DFT results

HISS run on quartz (SiO2) (P3221, trigonal), B_i, spin-polarized, total moment 0 μB at charge state +3 and 1 μB at charge state +2 (remark: one charge is never the lowest (negative U); an unsure charge correction; one vibration describes it poorly; such values missed their lab check) finished: dimensionless Huang–Rhys coupling constant S for the defect relaxing in charge state +3 from its charge +2 geometry = 55, energy of the effective phonon mode at charge +3, 1D configuration coordinate for the +3/+2 transition = 66 meV, energy of the effective phonon mode at charge +2, 1D configuration coordinate for the +3/+2 transition = 47 meV